{"formula": "α-cristobalite SiO2(101) with 4.9 single Si-OH groups per nm²", "case": "reaction O-Fe(iPr-amd)* + H2 → O-FeH* + HiPr-amd (co-reactant's ligand exchange; following O-H* + Fe(iPr-amd)2 → O-Fe(iPr-amd)* + HiPr-amd; the grafted Fe is bonded to one O and one OH of the surface; iPr-amd = N,N'-diisopropylacetamidinato), A = 1.63 nm² per surface cell", "xc": "rev-vdW-DF2//r2SCAN+rVV10", "remark": "not checked against measurements", "pre-reaction adsorption energy, negative when bound [eV]": -0.08, "reaction energy with both reactants and products at infinite separation [eV]": 1.35, "energy of the adsorbed products relative to the separated reactants, before desorption [eV]": -0.23, "E_des of the gaseous product [eV]": 1.57}
{"formula": "H-terminated Si(100)-(2×1) with one H per dimer atom", "case": "reaction Si-H* + Sn(iPr)(NMe2)3 → Si-Sn(iPr)(NMe2)2* + HNMe2 (ligand exchange on a hydrogen-ended surface), in-plane supercell area of 1.18 nm²", "xc": "RPBE//r2SCAN+rVV10", "remark": "not checked against measurements", "reactant E_ad (negative for exothermic adsorption) [eV]": 0.53, "E_rxn (non-interacting reactants to non-interacting products) [eV]": -0.11, "reaction energy from separated reactants to separated products at the most favorable site found [eV]": -0.22, "reaction energy ΔE_r before product desorption, referenced to the separated reactants [eV]": 1.16}
{"formula": "mono-H-terminated Ge(111), one H per top-layer Ge", "case": "etch step (*Ge)GeCl3 + Cl(g) → *Ge• + GeCl4(g) (Cl• breaking the last Ge-Ge back bond; once the site has reacted with 2 HCl), surface area of 1.25 nm² per cell", "xc": "HSE06-D3(BJ)//r2SCAN+rVV10 with a ωB97M-V cluster correction", "remark": "not checked against measurements; without the halogen atom's spin-orbit coupling", "binding energy of the reactant on the surface before reaction (negative if bound) [eV]": -0.24}
{"formula": "amorphous Si3N4 terminated with 4.3 F atoms and 4.3 NH groups per nm²", "case": "etch step H(g) → H (on the site's neighbour N), with none of the surface's bonds parted (the first reaction of H• near the Si-N back bond (to *NH) of (*N)2(*NH)SiF), near the site: one N that starts bonded to H at 1.01, Si at 1.69 and Si at 1.71 Å, 1.16 nm² cell", "xc": "HSE06-D3(BJ)//r2SCAN+rVV10", "remark": "not checked against measurements; one patch of a glass that a learned potential made; one site of one small amorphous model; the surface is metastable, as it has a lower form", "initial-state adsorption energy E_ad (negative for binding) [eV]": -0.02}